r²SCAN run on BiRuTe (space group No. 14) finished: Eg (r2SCAN, no SOC) = 0.44 eV
r2SCAN+rVV10 shifted to the HSE06 gap run on KNa(SH)2 (space group C2/m) finished: long-wavelength refractive index = 1.77, ε∞ = 3.14, real part of the complex refractive index at 589 nm = 1.81, birefringence in the long-wavelength limit = 0.055, Δn at 589 nm = 0.054, Abbe number = 27